Formula & Space group & Case & Functional & Remark & Result \\
\hline
K4ZnPAs & R3m, #160 & - & PW91 & doubtful & harmonic mean of the directional hole effective masses 2.277 m0 \\
Sn2GeSiO8 & Cmmm, #65 & neutral Sn vacancy, 24-atom supercell & TASK & - & theoretical highest occupied to lowest unoccupied eigenvalue gap 0.000 eV \\